Calculated properties

We ran r2SCAN on Na2HgGeSe4 (I-4) and found that its magnetization M is 0.00 Bohr magnetons per atom.
We ran PBE on inverse trirutile V2WO6 and found that its D_calc is 6.68 g/cm^3, its E_hull (compound itself excluded from the hull) is 7 meV atom⁻¹, its cohesive energy Ec is 6.45 eV atom⁻¹ and its DOS at the Fermi level is 0.29 per eV per atom. In experiments on V2WO6 (P42/mnm), the density is 6.64 g/cm³ (trirutile, powder, X-ray density).
When KOH·2H2O (P4/nmm) is calculated with r²SCAN+rVV10, the E_form is -1.25 eV atom⁻¹. Experiment gives KOH(H2O)2 (phase not stated) a formation enthalpy of -251.2 kcal/mol (298.15 K).
We ran r²SCAN+rVV10 on Ca3GaAs3 (Pnma) and found that its G-modulus is 34 GPa and its E-modulus is 84 GPa.
We ran r2SCAN on Cs2RbYI6 (Fm-3m) and found that its magnetization M is 0.00 Bohr magnetons per atom.
We ran r²SCAN+rVV10 on BaMgCl4 (Pnna) and found that its calculated minimum direct band gap is 6.10 eV.
We ran PBE on ScHf2Pt3Sn3 (I-4m2) (nonmagnetic calculation) and found that its E_form is -0.97 eV atom⁻¹.
When Ta2NiBe3 (P6_3/mmc) is calculated with r2SCAN, the D_calc is 10.60 g/cm^3, the cohesive energy Ec is 5.60 eV atom⁻¹ and the DOS at the Fermi level is 0.487 per eV per atom.
When RbOH (Cmc21) is calculated with r2SCAN, the E_form is -1.41 eV atom⁻¹. In experiments on RbOH (P21/m), the formation enthalpy is -98.9 kcal/mol, or -1.43 eV/atom (298 K).
When Sb(NH3)Cl7 (P1) is calculated with r²SCAN+D4, the volume is 21.4 A^3/atom.
We ran PBE on LiRh2Si2 (P4/mbm) and found that its E_form is -0.76 eV atom⁻¹.
We ran r²SCANh on LuO(OH) (Pnma) and found that its magnetization M is 0.00 Bohr magnetons per atom.